Within r²SCAN on r²SCAN+rVV10 geometries, intact adsorbed 1,2,4-triazole on α-cristobalite SiO₂(101) surface with 4.9 single silanol groups per nm² (surface concentration Γ = 0.61 nm⁻²) is found to have an adsorption-induced vacuum level shift ΔE_vac (relative to the surface without adsorbate) of -0.31 eV.

Within r²SCAN on r²SCAN+rVV10 geometries, the adsorbed product of the step Si-H* + MgCp2 → Si-Mg(C5H5)* + CpH on Si(100)-(2×1):H with H–Si–Si–H dimers (surface concentration Γ = 0.85 nm⁻²) (remark: the product may have lower forms) is found to have an adsorption-induced vacuum level shift ΔE_vac (relative to the surface without adsorbate) of -0.30 eV.

Reacted acetylacetone (enol) (split into C5H7O2 (on Al and N) and H (on N)) on bare AlN(10-10) (coverage 1.08 per nm²) was studied in r²SCAN on r²SCAN+rVV10 geometries (remark: other products may be lower), where its adsorption-induced vacuum level shift ΔE_vac (relative to the surface without adsorbate) equals 0.22 eV.

Within r²SCAN on r²SCAN+rVV10 geometries, intact adsorbed acetylacetone (enol) on amorphous Al2O3 with 7.2 F per nm² (coverage 0.90 per nm²) (remark: one small patch, and a learned potential made the glass; the surface is metastable, as it has a lower form) is found to have an adsorption-induced vacuum level shift ΔE_vac (relative to the surface without adsorbate) of -1.30 eV.

Intact adsorbed pyridine on amorphous HfO2 with 6.7 F per nm² (coverage 0.84 per nm²) was studied in r²SCAN on r²SCAN+rVV10 geometries (remark: one small patch, and a learned potential made the glass; the surface is metastable, as it has a lower form), where its adsorption-induced vacuum level shift ΔE_vac (relative to the surface without adsorbate) equals -0.68 eV.

The adsorbed product of the step N-H* + Mo(NtBu)2(NMe2)2 → N-Mo(NtBu)2(NMe2)* + HNMe2 on (0001) surface of β-Si₃N₄ with NH₂ and NH coverages of 6.0 and 6.0 nm⁻² (surface concentration Γ = 0.67 nm⁻²) was studied in r²SCAN on r²SCAN+rVV10 geometries (remark: the product may have lower forms), where its adsorption-induced vacuum level shift ΔE_vac (relative to the surface without adsorbate) equals -0.04 eV.

Within r²SCAN on r²SCAN+rVV10 geometries, intact adsorbed SiHMe3 on bare a-InGaZnO₄ (surface concentration Γ = 0.86 nm⁻²) (remark: one small patch, and a learned potential made the glass; at best metastable, as a reacted form is lower) is found to have an adsorption-induced vacuum level shift ΔE_vac (relative to the surface without adsorbate) of -0.90 eV.